DFT results

crystal & space group & system & theory & remark & result & experimental value \\
\hline
ordered NbTe₀.₅Se₀.₅ & P3m1 & - & LDA & - & calculated energy band gap 0.00 eV & - \\
As₄SeO & Pc & P = 3 GPa & LDA & - & near-Fermi-level density of states (DOS, window half-width ≈ 0.4 eV) 0.304 states/eV per atom & - \\
KScSn₂O₆ & P4/mmm & P = 12 GPa & PBEsol & - & change in cell volume -6.209 % & - \\
CaSrFeBiO₆ & F4̄3m & P = 4 GPa & optB86b-vdW & - & total magnetic moment per atom 0.29 μB/atom & - \\
WMoSe₂Te₂ & P6̄m2 & - & r2SCAN+D3(BJ) & - & direction-averaged hole mass m_h (harmonic mean) 0.618 m_e & - \\
ordered TiSi₀.₅Ge₀.₅ & Pmmm & - & PBE+SOC & - & near-Fermi-level density of states (DOS, window half-width ≈ 0.2 eV) 0.606 states/eV per atom & - \\
BaCaTi₂O₆ & P4/mmm & +2.25% shear, axes [110] and [001] & PBEsol & doubtful & direction-averaged hole mass m_h (harmonic mean) 1.162 m_e & - \\
CaV₂As₂O₁₀ & Fdd2 & - & r²SCAN & - & total magnetic moment per atom 0.13 μB/atom & - \\
ordered Hf₀.₇₅Zr₀.₂₅O₂ & P2/m & - & LAK & doubtful: it includes the strain energy of another functional's geometry & formation energy -3.90 eV per atom & - \\
SnPtS₄ & - & 2D form & PBE & - & wavenumber of the lowest-lying optical phonon at the Brillouin zone centre (negative if imaginary) 99.91 cm-1 & - \\
NdBC & I4mm & - & PET-OMat-S (machine-learned potential) & without LO-TO splitting & highest optical phonon frequency at Γ 1433 cm-1 & - \\
In2GaAs3 & Imm2 & - & PET-OMAD-S+D3(BJ) (machine-learned potential) & - & formation energy -0.16 eV per atom & - \\
MoC & P63/mmc & - & PBE & doubtful: it includes the strain energy of another functional's geometry & ΔE relative to P3m1 -167.9 meV atom⁻¹ & - \\
Cd₂HgTe₃ & P3m1 & - & PBEsol+D3(BJ) & - & G_VRH 12.59 GPa; Hill Young's modulus E_H 34.84 GPa; elastic stiffness c11 72.54 GPa; elastic stiffness c12 41.31 GPa; elastic stiffness c13 37.52 GPa & - \\
cubic SrZrO3 & Pm-3m & at 5 GPa & HSEsol & - & calculated energy band gap 4.83 eV & - \\
HfSiN2O & P21 & on the lattice of GeSiN2O & LDA+U & doubtful & CBM effective mass 2.12 m_e & - \\
Pb2ZrSnO6 & R3m & - & SevenNet-l3i5 (machine-learned potential) & - & bulk modulus 114 GPa & - \\
ordered Ge₀.₅Si₀.₅O₂ & I4̄ & -3% [100] uniaxial strain & PBE0@PBE & - & calculated minimum direct band gap 7.396 eV & - \\
LuAl₃O₆ & R3̄ & - & PBE+D3(BJ) & doubtful: it includes the strain energy of another functional's geometry & formation energy -3.17 eV per atom & - \\
In₅GaSe₆ & - & 2D form & PBE0@PBE & - & calculated minimum direct band gap 2.943 eV & - \\
ordered Sn₀.₅Ge₀.₅ & P6₃mc & - & PBE & - & average volume per atom 30.0 Å^3/atom & - \\
MgSiN₂ & P6̄m2 & - & LDA & - & average volume per atom 12.5 Å^3/atom & - \\
CuTe₂I & P2₁/c & +2.25% shear, axes [001] and [010] & r2SCAN+D3(BJ) & - & calculated minimum direct band gap 1.004 eV & unstrained CuTe2I (P21/c): optical gap = 1.2 eV (single crystal, 298 K, spectral reflectance) \\
B2NP & P3m1 & - & PBEsol & without LO-TO splitting & highest optical phonon frequency at Γ 962 cm-1 & - \\